DFT results

the third intermediate in the aqueous cleavage of the Si-As bond of SiF3-AsH2 (a cluster model of arsenic-doped silicon) by OH⁻, 3 further explicit waters, etchant at 1 mol/L, associative path; at this point: with the bond broken and a new group on the center
functional: B3LYP-D4/C-PCM
Si–As(leaving group) distance: 4.493 angstrom
Si-O bond length (entering group): 1.556 angstrom
angle of the new bond relative to the bond to the leaving group: 77 deg